crystal, theory, remark, calculated Tauc gap [eV], refractive index at 633 nm
amorphous HfO2-Al2O3-BaO (molar ratio 66.3:16.3:17.4), r2SCAN with HSE06's shift, a learned potential made the glass, 5.655, 1.931
amorphous Al2O3-Nb2O5 (molar ratio 89:11), r2SCAN with HSE06's shift, a learned potential made the glass, 4.462, 1.773